low-cristobalite SiO2(101) (single-silanol coverage: 4.9 nm⁻²), band of the symmetric C-H stretch of CH3 bonded to Si (2 modes per cell) at the reacting site after the step O-H* + SiMe3Cl → O-SiMe2Cl* + CH4, 1.6 nm² per periodic cell / r2SCAN+rVV10 (remark: not checked against measurements; the product may have lower forms) / per-cell infrared absorption intensity for light polarized normal to the surface: 1.1 km/mol
H–Si(110) (one Si–H bond per surface Si), band of the Si-H stretch of SiH bonded to three Si (the lower in wavenumber of 2 such; one mode per cell) at the reacting site after the step Si-H* + SiMe3(NMe2) → Si-SiMe3* + HNMe2, 1.3 nm² per periodic cell / rev-vdW-DF2 (remark: not checked against measurements; the product may have lower forms) / per-cell infrared absorption intensity for light polarized normal to the surface: 5.3 km/mol